Calculated properties

1. a-InGaZnO4, Ga atom (bonded to 4 O; 3.71 Å from the defect) at interstitial H (charge +1; as a hydroxyl; nearest metals In at 2.5 Å, In at 2.7 Å, In at 2.7 Å, Ga at 2.7 Å and Ga at 2.8 Å): r²SCAN (remark: such values missed their lab check; a learned potential made the glass) ⁷¹Ga quadrupolar coupling constant C_Q 17.0 MHz, electric-field-gradient (EFG) asymmetry η 0.55
2. bare β-Si3N4(0001), Al atom (bonded to 3 N of the surface) of reacted AlMe3 (split into Al (on N) and 3 × CH3 (on Si)), coverage 0.67 per nm²: r2SCAN ΔSCF on r2SCAN+rVV10 geometries (remark: its lab check passed, but had no case like this; the surface is metastable, as it has a lower form; its calibration, in a metal, may not carry over; other products may be lower) aluminum 2p3/2 ionisation energy referred to the adsorbate-free surface's vacuum level after calibration against a single measured line 80.32 eV
3. H3PO4-mediated Ti–O bond scission in the TiO2 model cluster Ti(OH)2F-OTi(OH)3 in water, 1 M etchant, 3 more waters treated explicitly, bond from the metal to the incoming group forms first: ωB97M-V/SMD//B3LYP-D4 (remark: this method missed its lab check; rough, as its top isn't a saddle; the metal has fewer neighbors than in many solids, so may react far more easily than its film; the metal may hold too few waters; ωB97M-V's barriers on metals are below measured ones; forms with a further bridge, which can be much lower, were left out) maximum Gibbs energy rise from the reactants or any on- or off-path minimum to a later transition state at 25 °C 57.0 kJ/mol, log10 of the pseudo-first-order Eyring rate constant per bond in s⁻¹ at 25 °C and 1 mol/L etchant 2.8
4. methylated amorphous SiO2 (a model of SiOCH), with 2.8 Si-CH3 and 1.4 OH per nm², carrying the product of O-H* + RuCp2 → O-Ru(C5H5)* + CpH, reaction Ru(C5H5)* + H2 → RuH* + CpH, 1.45 nm² cell: HSE06-D3(BJ)//r2SCAN+rVV10 (remark: not checked against measurements; a lower path may exist; a spin crossing wasn't calculated; its electronic state is in doubt; one patch of a glass that a learned potential made; the slab may have a lower form) activation barrier from the adsorbed state 1.57 eV, transition-state level, with the zero of energy at the separated reactants 1.06 eV
5. CrB-type NbB (Cmcm): RPBE (remark: not checked against measurements) Sharvin conductance per unit area through the (001) plane 0.571 ×10¹⁵ S/m², Sharvin conductance per unit area through the (100) plane 0.447 ×10¹⁵ S/m², Sharvin conductance per unit area through the (010) plane 0.558 ×10¹⁵ S/m², Sharvin conductance per unit area through the (110) plane 0.462 ×10¹⁵ S/m², Sharvin conductance per unit area through the (101) plane 0.498 ×10¹⁵ S/m², Sharvin conductance per unit area through the (011) plane 0.571 ×10¹⁵ S/m²
6. In2O3:Tl (Ia-3, [Tl] = 9.5×10²⁰ cm⁻³, 3.12% of In sites), ordered array of neutral impurities, 6 nearest-neighbor O, pure host's r2SCAN lattice, local symmetry 2, spin-orbit coupling neglected: LAK on r2SCAN geometries (remark: not checked against measurements; another form is close in energy, and other methods may prefer it) ΔE_V on doping (host-core aligned) 0.005 eV, VBM spectral weight 99 %, Tl contribution to the valence band maximum 1.1 %, shift of the conduction band minimum on doping, referenced to the host atomic cores -0.078 eV, Bloch spectral weight of the CB edge 99 %, fraction of the conduction band edge state on thallium 4.4 %
7. gaseous MoH(CO)3, name: tricarbonylhydridomolybdenum: ωB97X-D3(BJ) minimum Hirshfeld spin population of an individual coordinated CO 0.00, highest CO ligand spin population (Hirshfeld) 0.17
8. O vacancy near an interface of the Hf0.5Zr0.5O2/SiO2/Si(001) stack, 0.1 Å into the amorphous Hf0.5Zr0.5O2 from interface 2, the first interface of SiO2 with Hf0.5Zr0.5O2, total charge +1, reaction: H in the O vacancy → the vacancy + H on a nearby anion: HSE06 + transition-state theory with a kT/h prefactor (remark: one path at one site in one model; the products have a lower arrangement; not checked against measurements) log10 of the ZPE-corrected reverse rate constant in s⁻¹ at 125 °C 7.6, log10 of the ZPE-corrected reverse rate constant in s⁻¹ at 400 °C 10.0
9. tetragonal (P42/nmc) HfO2 with Gd on 6.25% of the cation sites and compensating vacancies on 1.56% of the O sites, stress-free, one quasi-random Hf30Gd2O63 cell: LDA (remark: not checked against measurements) shortest pseudocubic lattice parameter 5.024 Å, intermediate pseudo-cubic cell parameter 5.038 Å, longest pseudocubic lattice parameter 5.085 Å
10. fluorinated α-Al2O3(0001) with 10.2 F/nm², reaction Al* + 3 F* + SiI4(g) → Al vacancy + AlF2I(g) + SiFI3(g) at a top Al atom (originally bonded to 3 F and 3 O), reconstructed surface, 1.37 nm² cell: r2SCAN+rVV10 (remark: this method missed its lab check on which materials etch; the starting site has a lower form; the surface has many rebuilt forms, and lower ones may exist) overall reaction energy per removed atom 4.48 eV
11. the gas-phase dissociative ionization e⁻ + MoCl3(NH2) → MoCl2(NH2)⁺ + Cl + 2 e⁻: B2GP-PLYP-D3(BJ)//ωB97X-D3(BJ) (remark: not checked against measurements) E_th (thermochemical, 0 K) 11.63 eV
12. isolated ZrO2(111) slab of 5 cation planes built from the cubic P-43m phase, bare slab, symmetry preserved: LDA on r2SCAN+rVV10 geometries (remark: not checked against measurements) relative energy of the parent bulk polymorph, referenced to bulk monoclinic P21/c 65.1 meV per cation